According to GGA-PBEsol, the (010) surface of SnGeO4 (P21/c) (4.9 Å film) has a mean distance to the nearest neighbour of 1.857 Å, a distance between the film's outermost nuclei of 4.293 Å and a shortest distance between two atoms of 1.792 Å.

At the PBE+D3(BJ) level, a nanosheet of HfTe2 (hafnium(IV) telluride) (P-3m1) (1 monolayer) shows a mean distance to the nearest neighbour of 2.879 Å, a height between the outermost atoms of 3.591 Å and a lattice constant a of 3.898 Å.

According to GGA-PBE, NbPS (001) (Immm) (thickness t = 12.0 Å) has a mean distance to the nearest neighbour of 2.463 Å, a distance between the film's outermost nuclei of 10.77 Å and a shortest distance between two atoms of 2.269 Å.

At the r²SCAN level, CuYAs2 (100) (P4/nmm) (thickness t = 3.9 Å) shows a mean distance to the nearest neighbour of 2.559 Å, a distance between the film's outermost nuclei of 3.334 Å and a shortest distance between two atoms of 2.430 Å.

According to GGA-PBEsol, Al2B3P5 (010) (Cm) (thickness t = 3.4 Å) has a mean distance to the nearest neighbour of 1.963 Å, a distance between the film's outermost nuclei of 3.179 Å and a shortest distance between two atoms of 1.867 Å.

According to GGA-PBE, AlIn2P2As (11-20) (P3m1) (thickness t = 8.3 Å) has a mean distance to the nearest neighbour of 2.475 Å, a distance between the film's outermost nuclei of 7.229 Å and a shortest distance between two atoms of 2.338 Å.

At the GGA-PBEsol level, the (010) surface of SrSnO2 (P21/m) (4.4 Å film) shows a mean distance to the nearest neighbour of 2.135 Å, a distance between the film's outermost nuclei of 2.929 Å and a shortest distance between two atoms of 2.029 Å.

According to GGA-PBE, the (101) surface of KFe2As2 (I4/mmm) (7.2 Å film) has a mean distance to the nearest neighbour of 2.519 Å, a distance between the film's outermost nuclei of 6.261 Å and a shortest distance between two atoms of 2.291 Å.

At the r2SCAN+rVV10 level, a nanosheet of BN (boron nitride) (P-6m2) (3-layer) shows a mean distance to the nearest neighbour of 1.444 Å, a height between the outermost atoms of 6.548 Å and a mean spacing of the layers of 3.273 Å.

At the GGA-PBE level, NiPtSi2 (010) (Pmc21) (thickness t = 17.6 Å) shows a mean distance to the nearest neighbour of 2.337 Å, a distance between the film's outermost nuclei of 16.26 Å and a shortest distance between two atoms of 2.286 Å.

According to r²SCAN, CdSb-type zinc monoantimonide (001) (thickness t = 4.0 Å) has a mean distance to the nearest neighbour of 2.515 Å, a distance between the film's outermost nuclei of 2.189 Å and a shortest distance between two atoms of 2.486 Å.

At the r²SCAN level, a (100)-oriented surface of Li2CaSiO4 (lithium calcium orthosilicate) (I-42m) (thickness t = 5.0 Å) shows a mean distance to the nearest neighbour of 1.772 Å, a distance between the film's outermost nuclei of 4.299 Å and a shortest distance between two atoms of 1.615 Å.

At the GGA-PBE level, the (001) surface of Co (Fm-3m) (8.8 Å film) shows a mean distance to the nearest neighbour of 2.449 Å, a distance between the film's outermost nuclei of 6.936 Å and a shortest distance between two atoms of 2.440 Å.

According to GGA-PBEsol, ordered GaP0.6As0.4 (11-20) (R3m) (thickness t = 7.8 Å) has a mean distance to the nearest neighbour of 2.362 Å, a distance between the film's outermost nuclei of 6.613 Å and a shortest distance between two atoms of 2.320 Å.

At the LDA level, the (11-20) surface of MnTe (P63/mmc) (8.1 Å film) shows a mean distance to the nearest neighbour of 2.560 Å, a distance between the film's outermost nuclei of 6.559 Å and a shortest distance between two atoms of 2.547 Å.

According to GGA-PBE, a sheet of ZrTiTeSe3 has a mean distance to the nearest neighbour of 2.634 Å, a height between the outermost atoms of 3.377 Å, a lattice constant a of 3.713 Å, a lattice constant b of 6.467 Å, a mean distance from Se to its 3 nearest neighbours of 2.635 Å and a mean distance from Te to its 3 nearest neighbours of 2.860 Å.

According to GGA-PBEsol, PtCrTe2 (11-20) (P-3m1) (thickness t = 4.2 Å) has a mean distance to the nearest neighbour of 2.649 Å, a distance between the film's outermost nuclei of 2.706 Å and a shortest distance between two atoms of 2.643 Å.

According to GGA-PBEsol, zinc-blende cadmium(II) selenide (110) (thickness t = 12.9 Å) has a mean distance to the nearest neighbour of 2.593 Å, a distance between the film's outermost nuclei of 11.15 Å and a shortest distance between two atoms of 2.571 Å.

According to GGA-PBEsol, Mo2W2NbTa (010) (Amm2) (thickness t = 9.0 Å) has a mean distance to the nearest neighbour of 2.705 Å, a distance between the film's outermost nuclei of 6.868 Å and a shortest distance between two atoms of 2.664 Å.

At the PBE+D3(BJ) level, a nanosheet of ordered HfSe0.75S1.25 (Cm) (1 monolayer) shows a mean distance to the nearest neighbour of 2.574 Å, a height between the outermost atoms of 3.265 Å, a lattice constant a of 7.329 Å and a lattice constant b of 12.69 Å.

At the GGA-PBEsol level, a (001)-oriented surface of PtS2 (platinum disulphide) (Pnnm) (thickness t = 3.7 Å) shows a mean distance to the nearest neighbour of 2.141 Å, a distance between the film's outermost nuclei of 1.546 Å and a shortest distance between two atoms of 2.109 Å.

At the GGA-PBE level, a (100) film of SnSb (about 9 Å thick, with Pb for the outermost Sn) shows a mean distance to the nearest neighbour of 3.060 Å, a height between the outermost atoms of 6.206 Å and a distance from a replaced site to the nearest atom of the rest of the film of 3.129 Å.

At the GGA-PBE level, Ag2Sr (110) (Imma) (thickness t = 6.2 Å) shows a mean distance to the nearest neighbour of 2.956 Å, a distance between the film's outermost nuclei of 5.446 Å and a shortest distance between two atoms of 2.813 Å.

At the GGA-PBEsol level, AlGa2P2As (010) (Cm) (thickness t = 3.9 Å) shows a mean distance to the nearest neighbour of 2.311 Å, a distance between the film's outermost nuclei of 2.635 Å and a shortest distance between two atoms of 2.281 Å.

According to GGA-PBE, a (10-10)-oriented surface of ZnGeN2 (zinc germanium dinitride) (R-3m) (thickness t = 4.3 Å) has a mean distance to the nearest neighbour of 1.903 Å, a distance between the film's outermost nuclei of 5.174 Å and a shortest distance between two atoms of 1.806 Å.

According to LDA, MnP-type nickel monogermanide (100) (thickness t = 7.9 Å) has a mean distance to the nearest neighbour of 2.326 Å, a distance between the film's outermost nuclei of 7.120 Å and a shortest distance between two atoms of 2.292 Å.

According to GGA-PBEsol, In2Zn (101) (I4/mcm) (thickness t = 6.3 Å) has a mean distance to the nearest neighbour of 2.785 Å, a distance between the film's outermost nuclei of 4.977 Å and a shortest distance between two atoms of 2.612 Å.

According to GGA-PBE, a film, in (010) orientation, of Sn8AuPt (thickness ≈ 12 Å, indices referred to the ordered cell, Ga substituted for the outermost Sn) has a mean distance to the nearest neighbour of 2.740 Å, a height between the outermost atoms of 7.890 Å and a distance from a replaced site to the nearest atom of the rest of the film of 2.610 Å.

According to GGA-PBE, GaInPAs (11-20) (R3m) (thickness t = 6.2 Å) has a mean distance to the nearest neighbour of 2.464 Å, a distance between the film's outermost nuclei of 4.887 Å and a shortest distance between two atoms of 2.376 Å.

At the GGA-PBE level, ordered NaCl0.2Br0.8 (100) (I4/mmm) (thickness t = 6.3 Å) shows a mean distance to the nearest neighbour of 2.911 Å, a distance between the film's outermost nuclei of 4.291 Å and a shortest distance between two atoms of 2.802 Å.

At the GGA-PBEsol level, a (100)-oriented surface of PtBi2 (platinum dibismuthide) (I4/mmm) (thickness t = 8.5 Å) shows a mean distance to the nearest neighbour of 2.842 Å, a distance between the film's outermost nuclei of 6.633 Å and a shortest distance between two atoms of 2.712 Å.

At the GGA-PBEsol level, the (11-20) surface of 9R-ZnS (R3m) (7.6 Å film) shows a mean distance to the nearest neighbour of 2.261 Å, a distance between the film's outermost nuclei of 6.035 Å and a shortest distance between two atoms of 2.236 Å.